{"formula": "short-circuited TiN(111)/wz-Al₀.₆₇Sc₀.₃₃N(0001)/TiN(111) heterostructure with each electrode terminated by its Ti plane", "case": "8 cation planes thick, ordered alloy with zigzag chains of the rarer cation, rock-salt TiN strained to fit the film, abrupt single-domain model, with Al in place of all the outermost cations at its top interface, polarized away from the top interface, planes counted from the interface that the polarization points away from", "xc": "r2SCAN+rVV10", "remark": "not checked against measurements; the electrode is strained by up to 5.6%", "out-of-plane polar offset Δz(cation–anion) at cation plane 1 [Å]": 0.54, "out-of-plane polar offset Δz(cation–anion) at cation plane 2 [Å]": 0.53, "out-of-plane polar offset Δz(cation–anion) at cation plane 3 [Å]": 0.55, "out-of-plane polar offset Δz(cation–anion) at cation plane 4 [Å]": 0.54, "out-of-plane polar offset Δz(cation–anion) at cation plane 5 [Å]": 0.54, "out-of-plane polar offset Δz(cation–anion) at cation plane 6 [Å]": 0.54}
{"formula": "beta-Ga2O3", "sg": "C2/m", "case": "S on O's site, charge +3, spin 1/2, on the O site with 3 Ga at a mean 1.91 Å, about C1 symmetry, nucleus: Ga with 5 O at 1.88 to 2.03 Å, 2.92 Å from the atom with the most spin", "xc": "PBEsol on HSE06 geometries", "remark": "this charge is never the stable one", "CQ(⁶⁹Ga) [MHz]": 20.3, "spin density integrated over the atom's Voronoi cell [electrons]": 0.005}
{"formula": "amorphous In-Ga-Zn-O (In:Ga:Zn = 1:3:6)", "case": "Zn atom (bonded to 4 O and 1 H; to 4 O without the defect; 1.87 Å from the defect) at an O vacancy holding one H (charge -1; as H on metal; the missing O was bonded to 2 Ga and 1 Zn; nearest metals Ga at 1.7 Å, Zn at 1.9 Å, Ga at 2.5 Å, Zn at 3.2 Å and Ga at 3.3 Å)", "xc": "r2SCAN", "remark": "not checked against measurements; a learned potential made the glass; it may ionize in a larger cell; metals trap two of the electrons, and in HSE06 such forms are almost never as stable as charge +1; without the cell's charged background, about 0.2 eV higher per unit of positive charge; with the core hole its sign may differ", "Zn 1s XPS binding energy shift (initial-state approximation) referenced to the mean of all Zn sites in the defect-free film [eV]": -0.18, "initial-state zinc 1s core-electron binding energy minus that of the same atom without the defect [eV]": -0.04}
{"formula": "h-BN", "sg": "P63/mmc", "case": "B on N's site next to Mg on B's site, at the measured lattice, charge +2, spin 1/2, about Cs symmetry, nucleus: B with 3 N at 1.44 to 1.47 Å, 2.66 Å from the atom with the most spin, mean of 2 alike", "xc": "r2SCAN on HSE06 geometries", "remark": "in a test radical the isotropic part was over 25% off the all-electron value", "a_iso(¹¹B) [MHz]": 5.56, "axial part b of the boron-11 hyperfine tensor (where A∥ = a + 2b) [MHz]": 0.94}
{"formula": "amorphous In-Ga-Zn-O (In:Ga:Zn = 2:1:3)", "case": "H atom (of a hydroxyl; nearest O at 0.985 and 2.54 Å; its O has Zn at 2.06 Å (which has 4 O), In at 2.17 Å (5 O), In at 2.50 Å (6 O); H at 1.62 Å) at two interstitial H from a split H2 (charge 0; as one H on metal and a hydroxyl; the metals nearest to either H are Zn at 1.7 Å, Zn at 1.8 Å, Zn at 2.2 Å, In at 2.6 Å and In at 2.8 Å)", "xc": "HSE06 on r2SCAN geometries", "remark": "such values missed their lab check, which had only other elements; a learned potential made the glass", "²H quadrupole coupling constant C_Q [MHz]": 0.243, "EFG asymmetry parameter η": 0.07}
{"formula": "bare rhodium (111) substrate", "case": "band of the symmetric C-H stretch of CH3 bonded to O (one mode per cell) at the reacting site before the step OMe* + H* → MeOH (earlier: MeOH dissociates at a bond to H), cell covering 1.0 square nanometres", "xc": "r2SCAN+rVV10", "average bond length for the stretching mode [Å]": 1.093, "longitudinal Cartesian force constant between the bonded atoms [eV/Å²]": 29.8}
{"formula": "diamond(111), with one H on each top C atom, after replacing 13.7 H per nm² by F", "case": "reaction H(surface) + HF(g) → F(surface) + H2(g), simulation cell with a 0.88 nm² cross-section parallel to the surface", "xc": "HSE06//r2SCAN+rVV10", "remark": "r2SCAN+rVV10 missed its lab check on metals", "mean reaction energy between zero coverage and this coverage [eV]": 1.21, "mean reaction energy between 9.1 nm⁻² and this coverage [eV]": 1.55}
{"formula": "alpha-Al₂O₃", "case": "Y_Al-Si_Al pair, charge -1, atom: Y with 6 O at 2.15 to 2.22 Å and 1 Si at 2.61 Å, part of the defect", "xc": "PBEsol ΔSCF on r2SCAN geometries", "remark": "such values missed their lab check, which had only other elements", "Y 3d XPS chemical shift vs. Y on the Al site (q = 0) [eV]": -2.13}